Computed values

According to GGA-PBE, sphalerite (ZnS) (at 3 GPa) has a computed E<sub>gap</sub> of 2.2 eV. In experiments on ZnS (zincblende, F-43m) at ambient pressure, the band gap is 3.66 eV (300 K).
According to HSE06@PBE, BaSrGa<sub>4</sub>Te<sub>8</sub> (C2) has a computed E<sub>gap</sub> of 0.7 eV.
At the HSE06@PBE level, CdPtBr<sub>6</sub> (R-3m) shows a computed E<sub>gap</sub> of 2.0 eV.
At the vdW-DF2 level, PtTi<sub>3</sub>SiGe<sub>3</sub> (Pm) (using the PtNi<sub>3</sub>SiGe<sub>3</sub> cell parameters) shows a computed E<sub>gap</sub> of 0.0 eV.